Calculated properties

Within r2SCAN+rVV10, BiThNTe2 in P4/nmm is found to have an effective hole mass parallel to the ab plane of 0.55 m0 and a hole effective mass along [001] of 9.6 m0.
AcTeCl in P4/nmm was studied in r2SCAN+rVV10, where its effective hole mass parallel to the ab plane equals 1.5 m0 and its hole effective mass along [001] equals 0.66 m0.
MnIn2VCl6 in P-1 was studied in r2SCAN+U, where its hole effective mass at 8° from the b axis equals 3.8 m0, its valence-band hole effective mass at an angle of 8° to a equals 3.8 m0 and its mh* (⊥ ab plane) equals 6.2 m0.
Rb2LiLa(BO3)2 in P21/c was studied in r²SCAN, where its m*h,a equals 2.1 m0, its hole effective mass along [010] equals 6.0 m0 and its mh* (⊥ ab plane) equals 7.2 m0.
Within r2SCAN+U+rVV10, K2MnBr6 in P2_1/c is found to have a m* of holes at 2° from the normal to (001) of 1.1 m0, a valence-band hole effective mass at an angle of 2° to a of 2.5 m0 and a hole effective mass along [010] of 2.6 m0.
Within r2SCAN+rVV10, Tl3Nd2DyTe6 in C2/m is found to have a mh* (⊥ ab plane) of 0.18 m0, a hole effective mass along [010] of 0.25 m0 and a m*h,a of 0.25 m0.
C18H32N8O6PtS4 in P-1 was studied in r2SCAN+rVV10, where its hole mass 7° off the (010) normal equals 13 m0, its m* of holes at 11° from the normal to (001) equals 29 m0 and its valence-band hole effective mass at an angle of 7° to a equals 46 m0.
orthorhombic bismuth fluoride was studied in r²SCAN, where its hole effective mass along [010] equals 1.9 m0, its m*h,a equals 3.9 m0 and its hole effective mass along [001] equals 8.3 m0.
BaSr2TiO5 in Immm was studied in r²SCAN, where its hole effective mass along [010] equals 0.85 m0, its m*h,a equals 7.8 m0 and its hole effective mass along [001] equals 13 m0.
Cs3Pd2Cl7 in I4/mmm was studied in r2SCAN+rVV10, where its effective hole mass parallel to the ab plane equals 0.33 m0 and its hole effective mass along [001] equals 9.5 m0.
Within r2SCAN+rVV10, Cs4KBr5 in I4/mmm is found to have an effective hole mass parallel to the ab plane of 12 m0 and a hole effective mass along [001] of 4.8 m0.
C15H12N4O2 in P-1 was studied in r2SCAN+rVV10, where its hole mass 7° off [10−1] equals 6.1 m0 and its hole mass 14° off [101] equals 23 m0.
C13H14BClN4O4 in P-1 was studied in r2SCAN+rVV10, where its valence-band hole effective mass at an angle of 13° to a equals 9.0 m0 and its m* of holes at 13° from the normal to (001) equals 23 m0.
Within r2SCAN+U, RbMnAs2O7 in P-1 is found to have a hole mass 4° off [1−10] of 3.8 m0 and a hole mass 4° off [110] of 5.2 m0.
Within r2SCAN+rVV10, C14H16CdCl4N2 in P2_1/c is found to have a hole effective mass along [001] of 28 m0.
Within r²SCAN, Ba2PdH4 in Pnma is found to have a m*h,a of 1.1 m0, a hole effective mass along [001] of 1.7 m0 and a hole effective mass along [010] of 2.9 m0.
Na3VBr6 in C2 was studied in r2SCAN+U+rVV10, where its hole effective mass along [010] equals 3.3 m0, its valence-band hole effective mass at an angle of 16° to a equals 3.7 m0 and its m* of holes at 16° from the normal to (001) equals 8.9 m0.
Within r2SCAN+rVV10, C2H6N4S2 (2,5-dithiobiurea) in C2/c is found to have a hole effective mass along [010] of 3.4 m0, a hole mass 4° off [101] of 5.3 m0 and a hole mass 20° off [10−1] of 12 m0.
Fe11Ga13O32 in P-1 was studied in r2SCAN+U, where its hole mass 7° off [1−10] equals 4.6 m0 and its hole mass 6° off [110] equals 28 m0.
CmTeF in P4/nmm was studied in r²SCAN, where its effective hole mass parallel to the ab plane equals 0.37 m0 and its hole effective mass along [001] equals 7.9 m0.
NaLaPo2 in R-3m was studied in r2SCAN+rVV10, where its effective hole mass parallel to the ab plane equals 1.5 m0 and its hole effective mass along [001] equals 0.46 m0.
Within r²SCAN, Rb2YPuO4 in P2/m is found to have a valence-band hole effective mass at an angle of 9° to a of 14 m0 and a m* of holes at 9° from the normal to (001) of 46 m0.
Within r2SCAN+U, MgCoSiO4 in Pnma is found to have a hole effective mass along [010] of 1.7 m0, a hole effective mass along [001] of 4.0 m0 and a m*h,a of 14 m0.
Lu2TiO5 in C2/c was studied in r²SCAN, where its hole mass 19° off [101] equals 2.2 m0, its hole effective mass along [010] equals 4.9 m0 and its hole mass 7° off [10−1] equals 5.1 m0.